{"formula": "lead iron oxide (PbFe2O4)", "sg": "No. 4", "xc": "r2SCAN+U", "volumetric mass density [g/cc]": 5.86}
{"formula": "ScZrN2", "sg": "P-3m1", "xc": "r²SCAN", "volumetric mass density [g/cc]": 5.81, "decomposition energy (negative if stable) [meV/atom]": 38, "cohesion energy [eV atom⁻¹]": 6.89, "total DOS at the Fermi energy [per eV per atom]": 0.19}
{"formula": "barium gallium nitride (BaGaN)", "sg": "No. 129", "xc": "r²SCAN", "volumetric mass density [g/cc]": 5.55, "decomposition energy (negative if stable) [meV/atom]": 98, "cohesion energy [eV atom⁻¹]": 3.81, "total DOS at the Fermi energy [per eV per atom]": 0.28}
{"formula": "copper gold tantalum telluride (CuAu2TaTe4)", "sg": "No. 86", "xc": "r²SCAN", "volumetric mass density [g/cc]": 7.91, "decomposition energy (negative if stable) [meV/atom]": 138, "cohesion energy [eV atom⁻¹]": 3.62}
{"formula": "C15 MgZn2", "sg": "No. 227", "xc": "r²SCAN", "volumetric mass density [g/cc]": 5.36, "decomposition energy (negative if stable) [meV/atom]": 10, "cohesion energy [eV atom⁻¹]": 1.70, "total DOS at the Fermi energy [per eV per atom]": 0.18, "observed": "MgZn2 (η', distorted Ni2In (B8_2) type, P21/m): density = 4.34 g/cm³ (density from lattice constants, precipitate in Al-Zn-Mg alloy, electron diffraction)"}
{"formula": "zirconium germanide (Zr2Ge)", "sg": "No. 140", "xc": "PBEsol", "volumetric mass density [g/cc]": 7.27, "decomposition energy (negative if stable) [meV/atom]": -22, "total DOS at the Fermi energy [per eV per atom]": 0.49}
{"formula": "scandium zirconium oxide (Sc11ZrO16)", "sg": "No. 139", "xc": "r²SCAN", "volumetric mass density [g/cc]": 4.32, "decomposition energy (negative if stable) [meV/atom]": 243, "cohesion energy [eV atom⁻¹]": 6.84, "total DOS at the Fermi energy [per eV per atom]": 0.14}
{"formula": "rutile PtO2", "sg": "No. 136", "xc": "r²SCAN", "volumetric mass density [g/cc]": 11.54, "cohesion energy [eV atom⁻¹]": 4.37, "total DOS at the Fermi energy [per eV per atom]": 0.274, "observed": "PtO2 (P-3m1): density = 10.2 g/cm³"}
{"formula": "ordered CdTe0.25Se0.25S0.5", "sg": "No. 121", "xc": "r2SCAN+rVV10", "volumetric mass density [g/cc]": 5.33, "decomposition energy (negative if stable) [meV/atom]": 24, "cohesion energy [eV atom⁻¹]": 2.76}
{"formula": "Sr4Ga8Ge15", "sg": "R3", "xc": "r2SCAN+rVV10", "volumetric mass density [g/cc]": 5.45, "decomposition energy (negative if stable) [meV/atom]": -4, "cohesion energy [eV atom⁻¹]": 3.78, "observed": "Sr4Ga8Ge15 (Pm-3n): density = 5.4 g/cm³ (X-ray density from lattice parameters)"}
{"formula": "cesium hafnium antimonide (CsHf3Sb5)", "sg": "No. 191", "xc": "r²SCAN", "volumetric mass density [g/cc]": 7.32, "decomposition energy (negative if stable) [meV/atom]": 125, "cohesion energy [eV atom⁻¹]": 4.06, "total DOS at the Fermi energy [per eV per atom]": 0.56}
{"formula": "NaMn2FeO6", "sg": "C2/m", "xc": "r2SCAN+U", "volumetric mass density [g/cc]": 3.85, "decomposition energy (negative if stable) [meV/atom]": 17}
{"formula": "silver scandium selenide (AgScSe2)", "sg": "No. 156", "xc": "r²SCAN", "volumetric mass density [g/cc]": 5.41, "decomposition energy (negative if stable) [meV/atom]": 21, "cohesion energy [eV atom⁻¹]": 4.25, "observed": "AgScSe2 (orthorhombic, AgErSe2 type, P212121): density = 5.33 g/cm³ (X-ray density)"}
{"formula": "Y-Ir-Al compound Y2Ir3Al", "sg": "No. 166", "xc": "r²SCAN", "volumetric mass density [g/cc]": 12.14, "decomposition energy (negative if stable) [meV/atom]": -20, "cohesion energy [eV atom⁻¹]": 6.52, "total DOS at the Fermi energy [per eV per atom]": 0.47}
{"formula": "cobalt scandium oxide (CoSc3O6)", "sg": "No. 148", "xc": "r²SCAN", "volumetric mass density [g/cc]": 4.39, "decomposition energy (negative if stable) [meV/atom]": 21, "cohesion energy [eV atom⁻¹]": 6.59}
{"formula": "RbKHfTaON3", "sg": "No. 61", "xc": "r²SCAN", "volumetric mass density [g/cc]": 5.92, "decomposition energy (negative if stable) [meV/atom]": 63, "cohesion energy [eV atom⁻¹]": 5.72}